Relaxed structures from a DFT study of a Ge vacancy near the interface of SiO2 on Si0.75Ge0.25(110) strained to Si

They can include metastable forms and reference structures, such as a clean host or a free molecule. Learned potentials proposed many of the starting structures, and made any amorphous part.

A periodic cell (Ge23H6O73Si128, charge -1, net moment 1 μB), relaxed in r2SCAN:
230
Lattice="10.8886 0 0 0 11.5491 0 -0.1192 0.8476 31.2664" pbc="T T T"
Si 1.507 4.087 0.545
Si 1.506 0.317 0.636
Si 7.948 2.149 0.63
Si 7.98 6.073 0.628
Si 2.867 6.027 0.684
Si 1.476 7.894 0.654
Si 2.741 9.875 0.716
Si 6.636 0.209 0.843
Si 2.908 2.201 0.782
Si 6.702 4.125 0.838
Si 8.079 9.927 0.812
Si 6.719 8.024 0.851
Si 0.021 0.287 2.522
Si 9.508 2.184 2.46
Si 0.032 4.104 2.463
Si 9.509 6.01 2.467
Ge 0.028 7.939 2.574
Si 9.548 9.911 2.631
Si 4.046 6.029 2.712
Si 4.008 9.89 2.704
Si 5.369 0.233 2.787
Si 4.064 2.167 2.794
Ge 5.427 4.107 2.816
Ge 5.414 7.977 2.807
Si 8.184 2.169 4.477
Si 1.305 4.135 4.499
Si 8.226 6.021 4.508
Si 1.261 0.247 4.559
Si 6.804 0.267 4.63
Si 2.689 6.024 4.604
Si 1.318 7.922 4.616
Ge 2.668 9.879 4.65
Ge 8.209 9.882 4.625
Ge 2.638 2.176 4.66
Si 6.879 4.106 4.668
Si 6.847 7.923 4.687
Si -0.005 0.216 6.533
Ge 9.496 2.138 6.492
Ge 0.014 4.117 6.514
Si 4.105 6.014 6.505
Si 9.527 6.058 6.484
Si 5.484 0.226 6.58
Ge 4.101 2.177 6.611
Si 5.495 4.115 6.566
Si 5.46 7.943 6.589
Si 0.006 7.95 6.567
Si 4.103 9.869 6.582
Si 9.542 9.861 6.607
Ge 8.155 6.029 8.445
Ge 1.371 0.235 8.507
Si 8.156 2.15 8.48
Si 1.372 4.068 8.506
Si 6.811 4.064 8.498
Ge 2.752 6.017 8.476
Si 1.367 7.96 8.501
Si 6.78 7.974 8.544
Si 2.768 9.84 8.529
Si 8.183 9.862 8.536
Si 6.821 11.774 8.513
Si 2.747 2.178 8.569
Si 9.507 2.152 10.415
Si 0.012 4.047 10.428
Si 4.135 6.04 10.412
Ge 9.568 6.029 10.43
Si 4.073 2.148 10.507
Ge 5.47 4.083 10.468
Si 0.052 7.977 10.463
Si 5.477 7.954 10.508
Si 4.066 9.821 10.502
Si 9.546 9.854 10.469
Ge 5.475 11.745 10.498
Si -0.012 11.783 10.477
Si 8.138 2.15 12.343
Ge 2.728 6.017 12.305
Si 2.709 2.149 12.418
Si 1.345 4.064 12.367
Si 6.806 4.08 12.444
Ge 8.182 6.037 12.439
Si 1.351 7.949 12.438
Si 2.728 9.852 12.445
Si 1.372 11.765 12.398
Si 6.78 7.968 12.487
Ge 8.308 9.796 12.53
Si 6.857 11.75 12.472
Ge 9.517 2.133 14.265
Si 4.079 2.164 14.333
Si -0.004 4.062 14.299
Si 5.409 4.091 14.338
Ge 4.037 6.073 14.349
Si 9.615 6.032 14.353
Si 5.415 8.017 14.422
Si 4.016 9.909 14.44
Ge 0.048 11.718 14.4
Si 5.439 11.794 14.356
Si 9.73 9.661 14.548
Si 0.362 7.716 14.58
Si 2.337 6.349 16.02
Si 6.758 4.128 16.237
Si 1.418 4.191 16.153
Ge 8.142 6.069 16.239
Si 2.775 2.249 16.279
Ge 8.178 2.188 16.273
Si 8.161 9.855 16.314
Si 6.8 11.777 16.265
Si 6.707 8.01 16.4
Si 2.67 9.986 16.415
Si 1.335 11.923 16.401
Si 3.784 6.171 18
Si 0.139 4.25 18.087
Si 5.341 4.263 18.109
Si 9.581 6.099 18.12
Si 4.141 2.25 18.2
Si 9.597 2.395 18.203
Si 0.008 8.043 18.196
Si 9.461 9.899 18.246
Si 5.459 11.829 18.208
Si 5.225 7.993 18.329
Si 10.785 11.85 18.316
Si 3.959 10.03 18.391
O 8.473 2.903 19.318
H 3.234 2.217 19.389
O 8.616 5.652 19.408
O 3.008 6.044 19.449
O 1.012 4.334 19.509
O 6.285 4.406 19.474
O 6.439 11.758 19.537
O 8.518 10.085 19.604
O 0.817 11.649 19.679
O 5.989 7.653 19.778
O 3.086 10.307 19.778
Si 7.855 4.302 19.877
Si 1.868 5.396 20.392
Si 0.203 7.958 20.506
Si 7.406 10.855 20.463
Si 1.722 10.665 20.597
O 0.966 6.582 21.008
O 1.007 9.291 21.045
H 9.824 7.982 21.266
Si 6.057 8.19 21.295
O 6.585 9.72 21.28
O 8.071 4.212 21.462
O 8.065 11.877 21.535
O 2.543 4.597 21.626
O 4.593 8.225 22.005
O 1.946 11.462 21.987
O 6.959 7.23 22.269
O 3.056 2.152 22.558
O 4.951 3.992 22.567
Si 3.346 3.74 22.701
Si 8.651 4.608 22.895
Si 7.674 0.823 23.019
O 6.596 2.015 23.017
O 9.151 6.153 23.003
Si 2.074 1.015 23.152
O 9.891 3.677 23.329
Si 8.083 7.292 23.452
O 0.683 1.701 23.628
Si 6.066 3.417 23.603
Si 4.434 8.353 23.607
O 8.404 8.888 23.629
O 9.012 1.238 23.807
O 6.971 11.164 23.8
O 7.35 4.371 23.856
O 3.226 9.336 23.989
Si 10.174 2.301 24.138
O 2.92 4.095 24.239
O 4.091 6.885 24.216
H 0.409 9.659 24.157
O 5.817 8.908 24.261
Si 7.217 9.709 24.409
O 2.677 11.825 24.471
O 5.307 3.265 25.037
O 7.805 6.885 25.025
O 0.821 9.951 24.974
Si 2.401 10.306 24.988
Si 3.865 3.817 25.535
O 10.113 2.599 25.739
Si 3.578 6.706 25.744
O 1.976 6.94 25.832
O 7.606 9.92 25.967
O 10.258 7.179 26.132
O 9.031 4.914 26.324
O 3.991 5.243 26.303
Si 8.781 6.511 26.265
O 3.214 2.707 26.497
O 2.883 10.093 26.526
H 6.682 12.249 26.502
O 4.32 7.856 26.594
Si 9.453 3.477 26.928
Si 0.784 7.076 26.908
Si 6.785 10.878 27.001
O 5.33 10.25 27.206
Si 4.06 9.29 27.296
O 8.136 2.811 27.613
O 8.097 7.065 27.62
O 1.363 1.336 27.808
Si 2.637 2.315 27.94
O 0.853 5.819 27.91
O 1.036 8.346 27.865
O 10.476 3.622 28.181
O 7.495 10.87 28.455
O 9.87 12.04 28.571
O 2.17 3.669 28.704
O 9.706 9.433 28.718
O 3.742 1.524 28.828
Si 0.784 4.501 28.813
O 7.396 4.963 28.927
O 3.848 8.904 28.861
Si 7.468 3.363 28.984
Si 7.419 6.563 28.988
Si 0.543 12.142 28.979
O 5.943 2.853 29.077
O 5.907 7.146 29.086
Si 0.385 9.198 29.053
O 1.128 10.637 29.141
Si 8.948 10.811 29.105
Si 4.806 2.08 29.911
Si 4.758 7.995 29.854
O 8.323 2.911 30.3
O 8.315 6.997 30.283
O 0.668 1.343 30.413
O 0.543 4.865 30.375
O 0.514 8.513 30.511
O 3.777 6.978 30.65
O 8.877 10.895 30.713
O 5.518 0.914 30.777
H 3.567 10.744 30.844
O 4.002 3.061 30.916
O 5.513 8.994 30.876
H 5.602 5.022 30.992

A periodic cell (Ge23H6O73Si128, charge -1, net moment 1 μB), relaxed in r2SCAN:
230
Lattice="10.8886 0 0 0 11.5491 0 -0.1192 0.8476 31.2664" pbc="T T T"
Si 1.496 4.111 0.546
Si 1.478 0.342 0.625
Si 7.946 6.099 0.633
Si 1.451 7.916 0.636
Si 7.916 2.18 0.655
Si 2.85 6.054 0.688
Si 2.711 9.901 0.711
Si 2.886 2.22 0.784
Si 6.664 4.155 0.85
Si 6.691 8.058 0.836
Si 8.057 9.958 0.8
Si 6.611 0.235 0.859
Si 10.87 0.331 2.511
Si 9.473 2.232 2.477
Si -0.002 4.15 2.458
Si 9.468 6.051 2.471
Ge -0.008 7.977 2.548
Si 9.515 9.952 2.621
Si 4.009 6.073 2.727
Si 3.969 9.933 2.702
Si 5.331 0.275 2.79
Si 4.028 2.209 2.801
Ge 5.387 4.15 2.83
Ge 5.378 8.022 2.795
Si 8.14 2.23 4.491
Si 1.26 4.194 4.498
Si 8.176 6.074 4.511
Si 1.211 0.305 4.553
Si 6.762 0.325 4.629
Si 2.645 6.08 4.62
Si 1.272 7.975 4.587
Ge 2.619 9.934 4.641
Ge 8.162 9.937 4.61
Ge 2.587 2.234 4.655
Si 6.828 4.162 4.691
Si 6.797 7.98 4.683
Si 10.827 0.287 6.529
Ge 9.442 2.214 6.511
Ge 10.856 4.187 6.515
Si 4.046 6.083 6.539
Si 9.474 6.12 6.484
Si 10.838 8.016 6.52
Si 5.421 0.307 6.564
Ge 4.034 2.25 6.613
Si 5.434 4.184 6.594
Si 5.402 8.011 6.585
Si 4.047 9.944 6.575
Si 9.488 9.929 6.59
Ge 8.097 6.095 8.446
Si 1.307 8.038 8.435
Ge 1.296 0.318 8.512
Si 6.755 0.327 8.489
Si 8.097 2.248 8.502
Si 1.314 4.151 8.515
Si 6.732 4.15 8.545
Ge 2.694 6.096 8.529
Si 6.726 8.044 8.535
Si 2.704 9.923 8.517
Si 8.093 9.958 8.492
Si 2.681 2.259 8.577
Si 10.806 8.099 10.317
Ge 9.495 6.103 10.438
Si 9.43 9.961 10.416
Ge 5.415 0.302 10.469
Si 10.784 0.335 10.482
Si 4.011 2.24 10.511
Si 9.429 2.282 10.457
Si -0.021 4.147 10.453
Ge 5.39 4.185 10.544
Si 4.047 6.144 10.513
Si 5.42 8.024 10.496
Si 4.031 9.908 10.47
Si 1.215 8.11 12.224
Si 2.683 2.232 12.442
Si 8.067 2.29 12.407
Si 1.335 4.163 12.389
Ge 2.601 6.205 12.416
Si 2.7 9.946 12.4
Si 1.341 11.847 12.358
Si 6.832 11.86 12.407
Ge 8.118 6.082 12.473
Si 6.666 7.984 12.5
Ge 8.164 9.862 12.46
Si 6.633 4.201 12.604
Ge 9.546 2.184 14.276
Si 0.058 4.105 14.345
Si 0.162 7.907 14.293
Ge 0.026 11.73 14.344
Si 5.501 11.904 14.308
Si 4.069 2.156 14.364
Si 9.613 6.05 14.362
Si 5.269 8.087 14.424
Si 9.583 9.76 14.42
Si 4.094 10.074 14.357
Si 5.242 4.146 14.634
Ge 2.942 7.24 14.725
Si 3.488 5.319 15.926
Si 1.614 3.938 16.135
Ge 8.13 6.036 16.238
Si 6.808 11.746 16.25
Si 2.785 1.917 16.302
Ge 8.248 2.113 16.296
Si 6.836 4.022 16.338
Si 2.747 9.668 16.276
Si 8.127 9.813 16.276
Si 1.362 11.59 16.326
Si 6.668 7.964 16.356
Si 0.276 4.19 18.005
Si 9.798 2.269 18.109
Si 4.2 5.798 18.136
Si 9.648 5.998 18.053
Si 0.04 7.978 18.098
Si 4.174 2.067 18.227
Si 9.466 9.809 18.202
Si -0.025 11.695 18.231
Si 5.458 11.656 18.184
Si 5.606 3.964 18.338
Si 5.316 7.837 18.35
Si 3.97 9.822 18.339
O 8.735 5.445 19.345
O 3.048 5.835 19.304
H 3.274 2.061 19.422
O 8.857 2.694 19.4
O 1.003 4.239 19.508
O 6.44 11.582 19.511
O 8.567 9.992 19.59
O 0.871 11.547 19.614
O 6.568 3.935 19.681
O 3.096 10.154 19.718
O 6.138 7.601 19.788
Si 8.162 4.054 19.942
Si 1.932 5.289 20.329
Si 0.281 7.88 20.414
Si 7.458 10.764 20.455
Si 1.759 10.577 20.557
O 1.099 6.538 20.911
O 1.011 9.225 21.025
H 9.877 7.825 21.129
Si 6.154 8.115 21.312
O 6.688 9.64 21.335
O 8.479 4.062 21.505
O 8.098 11.838 21.487
O 2.603 4.524 21.585
O 1.988 11.41 21.931
O 4.667 8.138 21.979
O 7.029 7.146 22.297
O 3.101 2.093 22.53
O 5.004 3.948 22.539
Si 3.401 3.679 22.674
Si 7.736 0.8 22.975
O 6.634 1.972 22.985
Si 8.826 4.569 22.969
Si 2.125 0.948 23.118
O 9.252 6.136 23.056
O 10.064 3.717 23.541
Si 8.138 7.233 23.49
Si 6.132 3.386 23.569
Si 4.483 8.295 23.578
O 9.073 1.269 23.728
O 0.749 1.626 23.66
O 8.453 8.828 23.663
O 7.431 4.328 23.788
O 7.075 11.137 23.786
O 3.25 9.257 23.931
H 0.46 9.576 24.078
Si 10.257 2.252 24.197
O 2.978 4.042 24.211
O 4.143 6.835 24.209
O 5.849 8.894 24.228
Si 7.26 9.677 24.402
O 2.754 11.747 24.418
O 0.85 9.914 24.888
Si 2.437 10.237 24.93
O 5.377 3.26 25.012
O 7.817 6.811 25.045
Si 3.922 3.782 25.511
Si 3.617 6.674 25.736
O 10.121 2.466 25.812
O 2.016 6.928 25.834
O 7.604 9.889 25.97
O 10.28 7.119 26.107
O 9.061 4.845 26.331
O 4.017 5.206 26.288
Si 8.808 6.445 26.278
H 6.666 12.226 26.447
O 3.273 2.671 26.478
O 2.896 10.022 26.473
O 4.373 7.821 26.578
Si 0.803 7.051 26.892
Si 9.47 3.41 26.959
Si 6.78 10.868 26.98
O 5.329 10.237 27.206
Si 4.076 9.252 27.271
O 8.138 7.023 27.631
O 8.137 2.784 27.652
O 1.383 1.328 27.78
O 1.009 8.335 27.843
Si 2.662 2.301 27.916
O 0.872 5.796 27.895
O 10.494 3.591 28.204
O 7.493 10.903 28.432
O 9.877 12.052 28.552
O 2.194 3.661 28.67
O 9.69 9.45 28.711
O 3.747 1.511 28.828
Si 0.806 4.484 28.805
O 3.834 8.871 28.833
O 7.387 4.957 28.941
Si 7.46 3.359 29.008
Si 7.425 6.557 28.995
Si 0.371 9.2 29.028
Si 0.554 12.145 28.954
O 5.933 2.859 29.093
O 5.916 7.151 29.084
O 1.126 10.635 29.11
Si 8.942 10.836 29.092
Si 4.756 7.995 29.846
Si 4.791 2.085 29.919
O 8.31 2.924 30.332
O 8.308 7.001 30.295
O 0.677 1.353 30.383
O 0.565 4.867 30.361
O 0.505 8.52 30.488
O 3.78 6.992 30.666
O 8.852 10.93 30.699
O 5.499 0.924 30.792
O 5.499 9.023 30.848
H 3.538 10.774 30.838
O 3.975 3.069 30.913
H 5.565 5.04 31.005

A periodic cell (Ge23H6O73Si128, charge -1, net moment 1 μB), relaxed in r2SCAN:
230
Lattice="10.8886 0 0 0 11.5491 0 -0.1192 0.8476 31.2664" pbc="T T T"
Si 1.512 4.099 0.549
Si 1.517 0.335 0.642
Si 7.97 2.181 0.643
Si 8.002 6.105 0.624
Si 2.877 6.043 0.699
Si 1.491 7.913 0.667
Si 2.757 9.898 0.725
Si 2.92 2.222 0.79
Si 6.722 4.159 0.846
Si 6.728 8.051 0.849
Si 8.085 9.955 0.815
Si 6.655 0.245 0.867
Si 0.037 0.333 2.534
Si 9.527 2.234 2.479
Si 0.051 4.153 2.486
Si 9.524 6.058 2.477
Ge 0.05 7.982 2.592
Si 9.566 9.955 2.629
Si 4.048 6.067 2.744
Si 4.024 9.934 2.715
Si 5.383 0.282 2.805
Si 4.075 2.215 2.807
Ge 5.443 4.153 2.827
Ge 5.423 8.014 2.81
Si 8.202 2.236 4.5
Si 1.32 4.2 4.536
Si 8.243 6.082 4.522
Si 1.277 0.309 4.574
Si 6.823 0.331 4.646
Si 1.337 7.983 4.641
Ge 8.222 9.94 4.626
Ge 2.655 2.24 4.68
Si 6.891 4.17 4.685
Si 2.708 6.084 4.66
Si 6.857 7.98 4.694
Ge 2.688 9.941 4.665
Si 0.007 0.294 6.549
Ge 9.512 2.223 6.522
Si 9.541 6.136 6.505
Si 5.507 0.31 6.6
Ge 4.119 2.261 6.634
Ge 0.032 4.202 6.562
Si 5.515 4.197 6.592
Si 4.117 6.092 6.585
Si 0.025 8.025 6.592
Si 5.48 8.017 6.608
Si 4.128 9.948 6.597
Si 9.554 9.934 6.612
Ge 1.398 0.327 8.512
Si 6.847 0.328 8.533
Si 8.182 2.257 8.52
Si 6.822 4.167 8.53
Ge 8.183 6.12 8.477
Si 1.385 8.054 8.533
Si 2.791 9.932 8.539
Si 8.198 9.951 8.542
Si 2.755 2.284 8.587
Si 1.385 4.171 8.572
Ge 2.773 6.113 8.594
Si 6.795 8.057 8.567
Si 9.559 2.262 10.448
Si 0.028 0.34 10.484
Ge 5.467 0.34 10.492
Si 4.071 2.282 10.525
Si 0.058 4.169 10.531
Ge 5.477 4.208 10.503
Ge 9.599 6.137 10.467
Si 0.09 8.08 10.506
Si 5.483 8.053 10.531
Si 4.093 9.935 10.507
Si 9.579 9.965 10.457
Si 4.117 6.155 10.599
Si 8.198 2.275 12.369
Si 6.868 4.185 12.433
Si 2.76 9.96 12.444
Ge 8.245 9.986 12.437
Si 1.413 11.882 12.405
Si 6.834 0.368 12.455
Si 2.734 2.269 12.458
Si 1.378 4.189 12.522
Ge 8.227 6.154 12.48
Si 1.347 8.098 12.519
Si 6.822 8.088 12.466
Ge 2.743 6.155 12.607
Ge 9.588 2.327 14.304
Si 5.507 4.131 14.327
Si 5.422 11.878 14.348
Si 4.083 2.267 14.385
Si 9.685 6.27 14.391
Si 5.519 8.148 14.423
Si 9.639 9.909 14.381
Si 4.033 9.983 14.436
Ge 0.062 11.89 14.381
Si 0.05 4.291 14.487
Ge 4.266 6.146 14.626
Si 0.256 8.132 14.6
Si 6.821 4.13 16.234
Ge 8.15 6.111 16.21
Si 8.229 9.957 16.239
Si 6.782 11.811 16.247
Ge 8.184 2.184 16.253
Si 2.743 2.324 16.336
Si 2.548 9.897 16.301
Si 6.828 8.124 16.389
Si 1.362 11.952 16.384
Si 1.345 4.253 16.495
Si 4.142 6.245 17.105
Si 1.931 6.294 17.721
Si 5.304 4.272 18.027
Si 9.461 5.86 18.15
Si 9.585 9.838 18.129
Si 4.149 2.244 18.208
Si 5.271 8.008 18.201
Si 5.441 11.784 18.177
Si 9.392 2.2 18.293
Si -0.059 3.972 18.314
Si -0.031 7.728 18.32
Si 3.9 9.991 18.277
Si -0.062 11.792 18.323
O 8.194 2.753 19.321
O 2.341 5.812 19.278
H 3.277 2.28 19.424
O 8.439 5.537 19.412
O 6.496 11.577 19.438
O 6.108 4.408 19.484
O 8.622 9.927 19.5
O 5.837 7.526 19.707
O 3.058 10.205 19.706
O 0.815 11.583 19.709
O 0.543 4.087 19.89
Si 7.665 4.192 19.885
Si 7.478 10.69 20.357
Si 1.532 5.207 20.541
Si 0.16 7.848 20.647
Si 1.736 10.57 20.584
O 1.033 9.179 21.021
Si 6.005 8.068 21.221
O 6.659 9.545 21.16
O 0.786 6.455 21.266
H 9.736 8.031 21.294
O 7.947 4.099 21.459
O 8.09 11.73 21.451
O 2.514 4.524 21.617
O 4.562 8.199 21.968
O 1.983 11.352 21.977
O 6.877 7.103 22.229
O 3.016 2.069 22.527
O 4.923 3.893 22.538
Si 3.318 3.649 22.683
Si 7.664 0.713 22.919
O 6.579 1.907 22.918
Si 8.591 4.495 22.867
O 9.079 6.045 22.947
Si 2.047 0.924 23.131
O 9.854 3.581 23.271
Si 8.015 7.183 23.406
O 0.649 1.611 23.591
Si 6.041 3.289 23.557
Si 4.4 8.298 23.573
O 8.354 8.775 23.559
O 8.976 1.147 23.742
O 6.939 11.061 23.693
O 7.321 4.24 23.864
O 3.186 9.266 23.975
Si 10.135 2.208 24.094
O 2.899 4.01 24.22
O 4.052 6.828 24.181
O 5.786 8.83 24.237
Si 7.194 9.626 24.344
O 2.66 11.774 24.47
H 0.382 9.177 24.798
O 0.781 10.046 24.87
O 5.274 3.126 24.988
O 7.8 6.803 24.999
Si 2.382 10.255 24.974
Si 3.861 3.735 25.504
O 10.06 2.529 25.696
Si 3.581 6.643 25.723
O 1.978 6.891 25.855
O 7.613 9.87 25.889
O 10.271 7.163 26.105
O 4.01 5.173 26.248
Si 8.79 6.471 26.242
O 9.076 4.881 26.313
H 6.676 12.193 26.416
O 3.212 2.658 26.499
O 2.891 10.006 26.5
O 4.338 7.778 26.578
Si 9.458 3.425 26.906
Si 0.778 7.029 26.928
Si 6.798 10.829 26.93
O 5.352 10.183 27.152
Si 4.083 9.222 27.265
O 8.134 2.797 27.615
O 8.116 7.044 27.596
O 1.385 1.304 27.819
O 0.813 5.781 27.928
O 1.018 8.312 27.871
Si 2.651 2.29 27.952
O 10.498 3.554 28.15
O 7.516 10.849 28.378
O 9.883 12.024 28.56
O 2.177 3.651 28.702
O 9.707 9.418 28.726
O 3.764 1.522 28.847
Si 0.774 4.451 28.821
O 3.87 8.868 28.837
O 7.435 4.964 28.924
Si 7.484 3.364 28.991
Si 7.446 6.564 28.982
Si 0.552 12.121 28.987
O 5.953 2.874 29.087
O 5.932 7.138 29.087
Si 0.385 9.179 29.064
O 1.133 10.615 29.142
Si 8.945 10.803 29.083
Si 4.821 2.099 29.927
Si 4.785 7.992 29.857
O 8.339 2.92 30.309
O 8.338 7.015 30.274
O 0.671 1.331 30.416
O 0.537 4.825 30.381
O 0.521 8.509 30.528
O 3.808 6.992 30.679
O 8.836 10.911 30.684
O 5.54 0.942 30.798
H 3.579 10.769 30.848
O 4.012 3.085 30.921
O 5.54 9.015 30.855
H 5.626 5.047 30.997

A periodic cell (Ge23H6O73Si128), relaxed in r2SCAN:
230
Lattice="10.8886 0 0 0 11.5491 0 -0.1192 0.8476 31.2664" pbc="T T T"
Si 1.496 4.127 0.528
Si 1.484 0.358 0.611
Si 7.928 2.202 0.635
Si 7.964 6.119 0.624
Si 2.856 6.071 0.667
Si 1.457 7.933 0.651
Si 2.719 9.918 0.703
Si 2.892 2.24 0.766
Si 6.678 4.177 0.838
Si 6.705 8.075 0.835
Si 8.066 9.974 0.794
Si 6.629 0.256 0.861
Si -0.001 0.361 2.503
Si 9.489 2.261 2.458
Si 0.014 4.178 2.452
Si 9.486 6.08 2.469
Ge 0.011 8.004 2.571
Si 9.538 9.98 2.602
Si 4.015 6.097 2.711
Si 3.981 9.958 2.693
Si 5.338 0.304 2.785
Si 4.035 2.238 2.786
Ge 5.398 4.178 2.816
Ge 5.386 8.043 2.789
Si 1.227 0.344 4.545
Si 8.155 2.264 4.472
Si 1.27 4.229 4.494
Si 8.198 6.109 4.511
Si 6.778 0.36 4.615
Ge 2.603 2.272 4.647
Si 2.656 6.113 4.61
Si 1.288 8.01 4.613
Ge 2.632 9.97 4.636
Ge 8.178 9.972 4.582
Si 6.847 4.199 4.672
Si 6.817 8.012 4.671
Si 10.845 0.332 6.521
Ge 9.446 2.257 6.498
Ge -0.024 4.227 6.512
Si 4.064 6.123 6.519
Si 9.489 6.165 6.496
Si 5.442 0.345 6.553
Ge 4.066 2.297 6.593
Si 5.461 4.232 6.574
Si 5.423 8.046 6.572
Si 10.853 8.06 6.556
Si 4.076 9.98 6.557
Si 9.502 9.972 6.56
Ge 1.357 0.366 8.479
Si 6.766 0.363 8.483
Si 8.092 2.295 8.488
Si 1.331 4.193 8.505
Si 6.74 4.225 8.535
Ge 2.706 6.142 8.501
Ge 8.123 6.156 8.472
Si 1.335 8.093 8.479
Si 6.728 8.087 8.534
Si 2.743 9.961 8.5
Si 8.108 9.994 8.452
Si 2.725 2.324 8.557
Si 9.48 10.002 10.34
Si 10.845 0.363 10.427
Si 9.476 2.281 10.397
Si -0.02 4.18 10.437
Si 0.004 8.146 10.426
Ge 5.407 0.344 10.457
Si 4.062 2.326 10.494
Si 3.974 6.235 10.522
Ge 9.555 6.173 10.46
Si 5.428 8.06 10.511
Si 4.027 9.94 10.477
Ge 5.421 4.298 10.552
Si 1.372 0.393 12.326
Si 8.117 2.269 12.325
Ge 8.192 9.958 12.343
Si 6.781 0.34 12.412
Si 2.704 2.31 12.394
Si 1.308 4.213 12.387
Si 2.657 9.985 12.4
Si 6.867 4.245 12.497
Ge 2.487 6.292 12.462
Si 6.775 8.05 12.463
Ge 8.326 6.222 12.581
Si 1.001 8.328 12.554
Si 9.809 9.684 14.078
Ge 9.504 2.248 14.243
Si 4.078 2.185 14.3
Si 5.413 4.115 14.339
Ge 4.047 6.106 14.342
Ge 0.026 11.798 14.287
Si 5.407 11.801 14.321
Si 0.031 4.174 14.353
Si 5.416 8.05 14.398
Si 3.973 9.906 14.372
Si 9.833 6.267 14.618
Si 8.29 9.764 16.056
Si 2.788 2.067 16.249
Si 1.47 3.992 16.188
Si 1.018 7.693 16.218
Si 6.875 11.689 16.154
Ge 8.192 2.144 16.253
Si 6.742 4.06 16.262
Si 2.658 5.981 16.263
Ge 8.1 6.016 16.252
Si 2.486 9.705 16.252
Si 1.323 11.766 16.296
Si 6.738 8 16.362
Si 4.175 2.061 18.143
Si 0.181 4.145 18.098
Si 9.485 5.885 18.14
Si 9.431 9.898 18.099
Si 5.453 11.627 18.058
Si 9.645 2.278 18.175
Si 5.428 4.043 18.221
Si 4.008 5.934 18.175
Si 10.672 7.895 18.237
Si 3.892 9.846 18.246
Si -0.052 11.764 18.237
Si 5.287 7.882 18.316
H 3.303 1.949 19.353
O 8.573 2.683 19.366
O 8.46 10.048 19.432
O 1.059 4.292 19.506
O 8.607 5.433 19.464
O 6.289 11.526 19.477
O 6.353 4.072 19.597
O 3.114 5.96 19.559
O 0.837 11.555 19.61
O 3.104 10.234 19.658
O 6.061 7.612 19.769
Si 7.927 4.047 19.964
Si 1.928 5.306 20.433
Si 7.377 10.763 20.392
Si 0.306 7.887 20.514
Si 1.782 10.619 20.537
O 1.026 6.515 21.017
O 1.099 9.223 20.981
H 9.859 7.938 21.142
Si 6.094 8.108 21.303
O 6.697 9.608 21.296
O 8.01 11.855 21.407
O 8.22 3.987 21.528
O 2.535 4.494 21.675
O 2.012 11.438 21.903
O 4.614 8.171 21.975
O 6.952 7.12 22.284
O 3.118 2.08 22.576
O 4.981 3.957 22.591
Si 3.384 3.665 22.741
Si 7.697 0.785 22.926
Si 8.73 4.523 22.947
O 6.593 1.954 23
O 9.17 6.09 22.97
Si 2.111 0.943 23.127
O 10.007 3.68 23.435
Si 8.088 7.202 23.457
O 9.058 1.234 23.649
O 0.73 1.635 23.622
Si 6.1 3.359 23.616
Si 4.442 8.296 23.583
O 8.416 8.793 23.613
O 7.056 11.106 23.723
O 7.402 4.293 23.868
O 3.199 9.236 23.955
Si 10.22 2.234 24.139
O 4.12 6.827 24.208
O 5.821 8.887 24.212
O 2.95 4.029 24.268
Si 7.24 9.659 24.363
O 2.711 11.736 24.432
H 0.354 9.2 24.826
O 0.786 10.056 24.797
Si 2.387 10.231 24.943
O 7.832 6.797 25.027
O 5.347 3.223 25.054
Si 3.906 3.774 25.561
O 10.075 2.469 25.75
Si 3.62 6.675 25.747
O 2.018 6.945 25.859
O 7.604 9.881 25.924
O 10.298 7.153 26.098
O 9.107 4.863 26.32
O 4.017 5.21 26.311
Si 8.825 6.455 26.266
H 6.712 12.233 26.405
O 3.26 2.667 26.524
O 2.858 9.986 26.479
O 4.389 7.824 26.572
Si 9.465 3.405 26.929
Si 0.806 7.029 26.923
Si 6.784 10.871 26.933
O 5.311 10.275 27.121
Si 4.083 9.263 27.251
O 8.123 2.804 27.62
O 8.154 7.03 27.616
O 1.379 1.304 27.79
O 0.855 5.749 27.88
O 1 8.298 27.894
Si 2.651 2.279 27.954
O 10.494 3.546 28.178
O 7.478 10.875 28.394
O 9.862 12.037 28.531
O 2.176 3.632 28.717
O 9.675 9.435 28.707
Si 0.782 4.449 28.812
O 3.87 8.907 28.82
O 3.74 1.494 28.861
O 7.383 4.971 28.922
Si 7.454 3.372 28.985
Si 7.437 6.57 28.984
Si 0.533 12.13 28.957
O 5.928 2.863 29.072
O 5.934 7.176 29.075
Si 0.349 9.188 29.057
O 1.105 10.621 29.125
Si 8.921 10.824 29.069
Si 4.775 8.02 29.837
Si 4.801 2.091 29.922
O 8.307 2.938 30.308
O 8.324 7.008 30.284
O 0.649 1.347 30.384
O 0.531 4.863 30.359
O 0.467 8.533 30.529
O 3.786 7.02 30.647
O 8.828 10.938 30.673
O 5.521 0.937 30.794
O 5.514 9.041 30.848
H 3.547 10.783 30.831
O 4 3.086 30.916
H 5.578 5.071 30.992
